First-principles data

Sr3AlWN5 in P-1 by r²SCAN → formation energy -1.24 eV/atom
Zn2SnO3(CO3) in P-1 by r²SCAN+rVV10 → formation energy -1.64 eV/atom
Au2 C1 Se1 in Pc, no. 7 by r²SCAN+rVV10 → formation energy 0.02 eV/atom
AgPtSe$_{2}$ (silver platinum selenide) in I4$_{1}$/amd, no. 141 by r²SCAN+rVV10 → formation energy -0.17 eV/atom
Mn$_{2}$CoSi$_{3}$ (manganese cobalt silicide) in P3, no. 143 by r²SCAN → formation energy -0.37 eV/atom
Pb5Ti6SnO18 in C2/m by r²SCAN+rVV10 → formation energy -2.58 eV/atom
La2TiAu4O2 in I4/mmm by r²SCAN → formation energy -1.64 eV/atom
GaMoO2 in P21/m by r²SCAN → formation energy -1.59 eV/atom
MgAuInS$_{2}$ (magnesium gold indium sulfide) in P2$_{1}$/m, no. 11 by r²SCAN+rVV10 → formation energy -0.93 eV/atom
GaNbO2 in P21/m by r²SCAN → formation energy -1.98 eV/atom
ScIn$_{3}$O$_{6}$ (scandium indium oxide) in P1, no. 1 by r²SCAN → formation energy -2.34 eV/atom
O1 Se4 Sn1 Sr3 in Immm, no. 71 by r²SCAN → formation energy -1.84 eV/atom
B4 Si3 in C2/m, no. 12 by r²SCAN → formation energy 0.02 eV/atom
B2 Be1 N2 in Pnnm, no. 58 by r²SCAN → formation energy -0.58 eV/atom
Bi$_{2}$Mg$_{9}$Te$_{6}$ (bismuth magnesium telluride) in P$\bar{4}$m2, no. 115 by r²SCAN+rVV10 → formation energy -0.81 eV/atom
Hf2 N1 P1 S1 in P2$_{1}$/m, no. 11 by r²SCAN+rVV10 → formation energy -1.65 eV/atom